Task: estimate the GGA-PBEsol result for tetragonal Cr4CN (I-4m2, no. 119).
Answer: formation energy -0.3 eV per atom

Task: estimate the PET-MAD-S 1.6+D3(BJ) (machine-learned potential) result for tetragonal HgAgPS4 (I-4, no. 82).
Answer: formation energy -0.3 eV per atom